First-principles data

We ran a mean-field microkinetic model on RPBE//rev-vdW-DF2 (worse than guessing on published processes) on thermal ALD of NbSi2 on Si-terminated NbSi2(10-12) using Nb(CH3O)5 and then SiH3Cl (doses: 10 Pa for 2 s then 100 Pa for 10 s, with 5 s purges) (remark: this model missed its lab check; growth from the precursor alone may be false; the model has no sink for the precursor's carbon, so any that stays limits growth; some by-products' volatility is assumed; saturation is unsure, as dense layers rebuild the surface; no growth of NbSi2; that may be false, as this functional puts deposition too far uphill) and found that its net Nb atom uptake per ALD cycle at 100 °C is 0.00 atoms/nm², its net Si atom uptake per ALD cycle at 100 °C is 0.00 atoms/nm², its net Nb atom uptake per ALD cycle at 200 °C is 0.00 atoms/nm², its net Si atom uptake per ALD cycle at 200 °C is 0.00 atoms/nm², its net Nb atom uptake per ALD cycle at 300 °C is 0.00 atoms/nm² and its net Si atom uptake per ALD cycle at 300 °C is 0.00 atoms/nm².